First-principles data

| crystal | symmetry | system | method | remark | substitutional energy [eV] |
|---|---|---|---|---|---|
| Ca5In2 | C2/c, no. 15 | mercury on the indium site (Hg_In), 1-in-8 replacement | r2SCAN+SOC | doubtful: it includes the strain energy of another functional's geometry | 0.17 |
| W2SnS4Se2 | P1, no. 1 | arsenic on the sulfur site (As_S) (site 4 of 4), 1-in-16 replacement | rev-vdW-DF2 | doubtful: it includes the strain energy of another functional's geometry | 1.45 |
| Heusler NbCo2Al | Fm-3m, no. 225 | silver on the niobium site (Ag_Nb), 1-in-8 replacement | r2SCAN | - | 2.93 |
| Hf4Nb2TiC7 | Imm2, no. 44 | germanium on the carbon site (Ge_C) (site 3 of 7), 1-in-14 replacement | r2SCAN | - | 3.15 |
| MoReS2Te2 | P3m1, no. 156 | niobium on the rhenium site (Nb_Re) (site 1 of 2), 1-in-6 replacement | r2SCAN | doubtful: it includes the strain energy of another functional's geometry | -3.68 |
| HfNi2Si2 | I4/mmm, no. 139 | ruthenium on the hafnium site (Ru_Hf), 1-in-5 replacement | LDA | doubtful: it includes the strain energy of another functional's geometry | 3.04 |
| Pd3Tl2Se2 | R-3m, no. 166 | sulfur on the selenium site (S_Se), 1-in-8 replacement | MS-B86bl | doubtful: it includes the strain energy of another functional's geometry | 0.04 |
| tetragonal PdS | - | zinc on the palladium site (Zn_Pd) (site 3 of 3), 1-in-16 replacement | PBEsol | - | -0.02 |
| MgRh2Pt | P4/mmm, no. 123 | copper on the rhodium site (Cu_Rh), 1-in-16 replacement | r2SCAN | - | 0.22 |
| SrPd6Si4 | P-6m2 | Ag substituting for Pd (12-fold site), 1 in 18 | HSE06 | doubtful: it includes the strain energy of another functional's geometry | 1.74 |
| BaSrHgSn | F-43m, no. 216 | silicon on the tin site (Si_Sn), 1-in-8 replacement | r2SCAN+D3(BJ)-ATM | - | 1.04 |
| Hf2Mn3Ga | P6_3/mmc, no. 194 | lead on the gallium site (Pb_Ga), 1-in-6 replacement | PBEsol | - | 2.30 |
| TiAgZnIn | P4mm, no. 99 | cadmium on the indium site (Cd_In), 1-in-8 replacement | r2SCAN+D3(BJ)-ATM | - | 0.16 |
| SrRh4P3 | P4/mmm | S substituting for P (4-fold site), 1 in 12 | r2SCAN+SOC | - | 0.36 |
| Mg6Sn5Bi | C2/m, no. 12 | germanium on the tin site (Ge_Sn) (site 3 of 3), 1-in-10 replacement | LDA | doubtful: it includes the strain energy of another functional's geometry | 0.23 |
| TaIrCo4 | F-43m, no. 216 | rhodium on the cobalt site (Rh_Co), 1-in-16 replacement | PET-OMat-S (machine-learned potential) | - | 0.34 |
| La3CrAlS7 | P63 | Se substituting for S (site 1 of 3), 1 in 14 | MACE-MPA-0 (machine-learned potential) | - | 0.51 |
| RuSn2 | I4/mcm, no. 140 | platinum on the tin site (Pt_Sn), 1-in-16 replacement | OFR2 | doubtful: it includes the strain energy of another functional's geometry | 0.69 |
| Co3GaAl2 | P4/mmm, no. 123 | mercury on the gallium site (Hg_Ga), 1-in-4 replacement | MACE-MPA-0 (machine-learned potential) | - | 2.47 |
| BaTiO3 | C2221 | Se substituting for O (site 3 of 5), 1 in 18 | MACE-MPA-0 (machine-learned potential) | - | 4.32 |
| α-NbPd3 | - | vanadium on the palladium site (site 2 of 2), 1-in-27 replacement | MACE-MPA-0 (machine-learned potential) | - | 1.01 |
| VCr3 | P4/mmm, no. 123 | manganese on the vanadium site (Mn_V), 1-in-8 replacement | PBEsol | - | 0.17 |
| CrPtPd6 | P4/mmm | Ga substituting for Pt, 1 in 4 | PBEsol | - | -1.79 |
| TaSn3S8 | P-3m1 | As substituting for S (site 4 of 4), 1 in 24 | r2SCAN+D3(BJ) | - | 2.28 |